Calculated properties

With PBE, we obtain for rhombohedral ordered Ge$_{0.75}$Si$_{0.25}$ [R$\bar{3}$m] (+1.5% isotropic strain within the (0001) plane) a cell volume per atom of 23.5 A^3/atom.